Within PBEsol, a (001)-oriented BiSc2O2 surface (No. 139) is found to have a surface energy of 0.90 J/m2.
Within r2SCAN+U, a (100)-oriented BiMnVO5 surface (No. 2) is found to have a surface energy of 0.46 J/m2.
Within r2SCAN, a (101)-oriented Mn11Pd21 surface (No. 123) is found to have a surface energy of 1.73 J/m2.
The (010) surface of Hf4In5Al (Cmmm) was studied in r2SCAN+rVV10, where its surface energy equals 0.79 J/m2.
The (211) surface of BaLa2O4 (Fd-3m) was studied in r2SCAN (remark: may be polar), where its surface energy equals 0.92 J/m2.
a (112)-oriented Ni3Pt4Zn surface (No. 139) was studied in r2SCAN, where its surface energy equals 1.90 J/m2.
a (310)-oriented cation-ordered rock-salt Li3NbO4 surface was studied in r2SCAN, where its surface energy equals 0.83 J/m2.
Within r2SCAN+rVV10, a (110)-oriented SrCuGa surface (No. 198) is found to have a surface energy of 1.00 J/m2.
Within r2SCAN, a (100)-oriented CsAlO2 surface (No. 227) is found to have a surface energy of 1.19 J/m2.
The (102) surface of MoNi9Zn2 (P4/mmm) was studied in r2SCAN, where its surface energy equals 2.61 J/m2.
a (20-21)-oriented ZnHfN2 surface (No. 156) was studied in r2SCAN+rVV10, where its surface energy equals 2.03 J/m2.
Within r2SCAN, a (210)-oriented cubic CoGe surface (ISPIN = 1) is found to have a surface energy of 1.45 J/m2.